DFT results

triclinic Y$_4$Al$_4$O$_{11}$ (space group P1, no. 1) | derived from AMSET without the carriers' screening of phonons (r²SCAN's bands fitted to HSE06's, with spin-orbit coupling), and from the phonons' Boltzmann equation (r²SCAN) | ZT_max (n-type, T = 900 K, κ$_{ph}$ scaled from 300 K) 0.0404
monoclinic TlNbO$_4$ (space group C2/c, no. 15) | r²SCAN | density 8.04 g/cc | formation energy with respect to competing phases 50 meV per atom | cohesion energy 5.30 eV atom⁻¹
BaBS3 (space group P21/c) | r²SCAN+rVV10 | B$_0$ 24 GPa
orthorhombic CaRhBi (space group Pnma, no. 62) | GGA-PBEsol | modulus of rigidity (G) 26 GPa | Young's modulus 70 GPa
cubic BaSrNiWO$_6$ (space group F-43m, no. 216) | a learned potential, harmonic, on a structure that the potential relaxed and DFT didn't | frequency of the softest zone-centre optic mode with a machine-learning interatomic potential (negative when imaginary) 21 cm-1 | maximum phonon frequency at Γ from a machine-learned interatomic potential (no NAC) 853 cm-1 | lowest phonon frequency at cell-doubling wavevectors from a machine-learning potential (negative if imaginary) 76 cm-1 | imaginary soft-mode frequency from an ML potential (most negative value, 0 if none) 0 cm-1 | highest phonon frequency from a machine-learned interatomic potential 853 cm-1 | first moment of the normalised phonon DOS from a machine-learned potential 319 cm-1
orthorhombic In$_2$Sn$_3$Bi$_2$ (space group Pnnm, no. 58) | r²SCAN, intrinsic part, bands filled at 300 K | r²SCAN intrinsic SHC for a spin current polarized along its flow direction 222 ħ/e S/cm | σ$_{SH}$ (r2SCAN) 764 ħ/e S/cm
(0 0 1)-oriented tetragonal CdZn$_3$Te$_4$ surface (space group I-42m, no. 121) | r²SCAN | surface energy γ 0.40 J m⁻²
Th2Zn17-type Y$_2$Co$_{17}$ | r²SCAN | maximum local moment m$_{max}$ 1.97 μB | saturation magnetisation μ_0M_s 1.41 T | abs(P(E$_F$)) 66 % | magnetic energy difference ΔE = E$_{other}$ − E$_{FM}$ (lowest-energy other order) 98 meV per magnetic atom [experiment: saturation magnetisation 1.26 T (Th2Zn17 type)]
(1 0 0)-oriented cubic Ti$_2$MnBe surface (space group Fm-3m, no. 225), non-spin-polarized | r²SCAN | surface energy γ 2.78 J m⁻²
tetragonal Cu$_2$GaAlTe$_4$ (space group I-4, no. 82), temperature: 900, bands: hse06, carriers: electrons, doping: 19 | strained cells' stresses (r²SCAN) | longitudinal elastic constant supplied to AMSET 92 GPa
rhombohedral Gd$_6$TeO$_{12}$ (space group R-3, no. 148) | r²SCAN | lowest optical phonon frequency ω$_{opt}$(Γ) 89 cm-1
tetragonal NbNi$_8$ (space group I4/mmm, no. 139) | r²SCAN+rVV10, from the optical spectrum | plasma frequency ω$_p$ of the free electrons 4.19 eV
rhombohedral Sc$_6$ReO$_{12}$ (space group R-3, no. 148) | r²SCAN | ΔE$_f$ -3.41 eV atom⁻¹
monoclinic Ge$_2$S$_3$ (space group C2, no. 5) | r²SCAN+D4 | modulus of rigidity (G) 11 GPa | Young's modulus 28 GPa [experiment: Ge2S3 (amorphous): shear modulus 10.46 GPa (glass, listed for glass transition range)]
α-silver antimony sulfide (space group C2/c, no. 15) | DD-RSH-CAM with spin-orbit coupling | offset of the lowest direct gap above the band gap calculated with DD-RSH-CAM 0.19 eV
monoclinic Bi$_2$SbSe$_4$ (space group C2/m, no. 12) | r²SCAN+rVV10 | mean atomic volume 30.1 Å3/atom